First-principles data

PBEsol+DMFT run on ZrTi2C3 [No. 139], (110) surface, film 4.4 angstroms in thickness finished: maximum PM-phase persistent d-shell moment = 0.000 Bohr magnetons, maximum short-time (τ = 0) d-shell moment = 1.484 Bohr magnetons, effective mass enhancement = 1.058
r²SCAN run on MnFe2Ni [I4/mmm], neutral Fe vacancy, 36-atom cell, from the pure elements (remark: doubtful: it relaxed to a cell whose proportions differ from the given one's by over 8%) finished: E_form = 1.81 eV
PBEsol+DMFT run on MoNCl3 [No. 2] finished: maximum PM-phase persistent d-shell moment = 0.048 Bohr magnetons, maximum short-time (τ = 0) d-shell moment = 1.656 Bohr magnetons
BEEF-vdW run on PtAuCuIn [I-4m2], Fe substituting for Pt, 1 in 8 finished: D(E) averaged from about 0.4 eV below to about 0.4 eV above E_F = 0.361 states/eV per atom, spin polarisation near the Fermi level = -11.04 %, maximum local spin moment = 2.571 Bohr magnetons